Calculated properties

At the binary-encounter-Bethe (BEB) theory on G0W0 levels//ωB97X-D3(BJ) level, gaseous FeI(CO)3 (name: tricarbonyliodoiron) (remark: not checked against measurements; a ground state's spin is unsure) shows a Maxwellian electron-impact ionization rate coefficient at Te = 2 eV of 7.9e-16 m³/s, a Maxwellian electron-impact ionization rate coefficient at Te = 3 eV of 5e-15 m³/s, a Maxwellian electron-impact ionization rate coefficient at Te = 5 eV of 2.7e-14 m³/s and a Maxwellian electron-impact ionization rate coefficient at Te = 10 eV of 1.2e-13 m³/s.
According to transition-state theory with Eckart tunneling on PBE0-D3(BJ)//ωB97X-D3(BJ), the gas-phase reaction SiHCl₃ + PH₃ → PH₂SiCl₃ + H₂ (remark: the same calculation in ωB97M-V missed its lab check on rates) has a log₁₀ of the second-order rate constant (cm³ molecule⁻¹ s⁻¹) in the infinite-pressure limit at 100 °C of -41.5, a log₁₀ of the second-order rate constant (cm³ molecule⁻¹ s⁻¹) in the infinite-pressure limit at 200 °C of -35.8, a log₁₀ of the second-order rate constant (cm³ molecule⁻¹ s⁻¹) in the infinite-pressure limit at 300 °C of -32.0 and a log₁₀ of the second-order rate constant (cm³ molecule⁻¹ s⁻¹) in the infinite-pressure limit at 400 °C of -29.2.